Simulation summary

Within PW91, the (110) surface of Heusler MnRh2Ge in Fm-3m (4.3 Å film) (remark: doubtful: it includes the strain energy of another functional's geometry) is found to have a specific surface energy of 1.48 J m⁻².
A V(Ta)× center in ZrTa₂Si₆ in No. 21 (36-atom cell) was studied in DFT (PBE), where its density of electronic states g(E) within roughly 0.4 eV on either side of the Fermi level equals 0.300 states/eV per atom.
The (0 1 0) surface of TiNb₂N₃ in No. 63 (15.3 Å film) was studied in PET-OMAD-S (machine-learned potential), where its specific surface energy equals 2.01 J m⁻².
Within HSE06@PBE, the (10-10) surface of cinnabar mercury telluride (11.0 Å film) is found to have a valence band maximum below the vacuum level of 5.49 eV. When HgTe (F-43m) is measured, the ionisation energy is 5.5 eV (photoelectric threshold).